Calculated properties

Q: What does MACE-MPA-0 (machine-learned potential) give for tetragonal Cs2AgBiBr6 [P4/mmm] (P4/mmm order with 67% unlike pairs)?
A: The total energy with respect to the Fm-3m-ordered phase is 26.82 meV per atom.

Task: estimate the DFT-PBE result for Ca2TiSiO6 [P4/mmm] (P4/mmm order with 67% unlike pairs).
Answer: total energy with respect to the Fm-3m-ordered phase 28.41 meV per atom

Task: estimate the vdW-DF-C09 result for tetragonal Cs2ScAgCl6 [P4/mmm] (P4/mmm order with 33% unlike pairs).
Answer: total energy with respect to the Fm-3m-ordered phase 68.66 meV per atom

Q: What does rev-vdW-DF2 give for tetragonal Cs2LiYCl6 [P4/mmm] (P4/mmm order with 67% unlike pairs) (remark: doubtful: it includes the strain energy of another functional's geometry)?
A: The total energy with respect to the Fm-3m-ordered phase is 43.96 meV per atom.

Q: What does DFT-PBEsol give for Cs2LiLaCl6 [P4/mmm] (P4/mmm order with 67% unlike pairs) (remark: doubtful: it includes the strain energy of another functional's geometry)?
A: The total energy with respect to the Fm-3m-ordered phase is 55.45 meV per atom.

Task: estimate the PET-OMat-S+D3(BJ) (machine-learned potential) result for Cs2YAgCl6 [P4/mmm] (P4/mmm order with 33% unlike pairs).
Answer: total energy with respect to the Fm-3m-ordered phase 51.47 meV per atom

Task: estimate the DFT-PBEsol result for Li2CaSi [Pm-3m] (remark: doubtful: it includes the strain energy of another functional's geometry).
Answer: total energy with respect to the Fm-3m-ordered phase 260.0 meV per atom

Task: estimate the HSE03 result for tetragonal Ba2ZrSnO6 [P4/mmm] (P4/mmm order with 67% unlike pairs) (remark: doubtful: it includes the strain energy of another functional's geometry).
Answer: total energy with respect to the Fm-3m-ordered phase 7.988 meV per atom

Task: estimate the DFT-PBEsol result for Sr2TiSnO6 [P4/mmm] (P4/mmm order with 67% unlike pairs).
Answer: total energy with respect to the Fm-3m-ordered phase 8.029 meV per atom

Q: What does revPBE give for tetragonal Cs2NaSbCl6 [P4/mmm] (P4/mmm order with 33% unlike pairs) (remark: doubtful: it includes the strain energy of another functional's geometry)?
A: The total energy with respect to the Fm-3m-ordered phase is 55.37 meV per atom.

Q: What does DFT-PBE give for tetragonal ScPb2SbO6 [P4/mmm] (P4/mmm order with 33% unlike pairs)?
A: The total energy with respect to the Fm-3m-ordered phase is 64.72 meV per atom.

Q: What does DFT-PBE give for tetragonal Ba2SnPbO6 [P4/mmm] (P4/mmm order with 67% unlike pairs)?
A: The total energy with respect to the Fm-3m-ordered phase is 3.405 meV per atom.

Task: estimate the SevenNet-0 (machine-learned potential) result for tetragonal Ni2MnIn [P4/mmm].
Answer: total energy with respect to the Fm-3m-ordered phase 57.20 meV per atom